Calculated properties

compound, space group, system, functional, hole mass (harmonic mean over directions) [m_e], energy relative to the unstrained cell [meV/atom], "mean in-plane stress, positive in tension [GPa]"
MoSSe, P3m1, +1.5% biaxial strain in the (0001) plane, PBE+D3(BJ), 0.766, 5.977, 3.560